Simulation summary

r²SCAN+rVV10 predicts that ordered Ba0.5Sr0.5S [P4/nmm, tetragonal] has a mean electron mass of 0.47 electron masses. r2SCAN meta-GGA gives MgRh5In4 [P4/mmm] a states at the Fermi level of 0.24 per eV per atom. r2SCAN meta-GGA gives Ca2La2Mg3 [Cmmm, orthorhombic] a mean Bader charge (Ca) of 0.82 e, a mean Bader charge (La) of 0.63 e and a mean Bader charge (Mg) of -0.97 e. r2SCAN meta-GGA gives Y4AsP2 [Cmcm, orthorhombic] a band centre from the Fermi level (filled shells, P 3p) of -3.24 eV.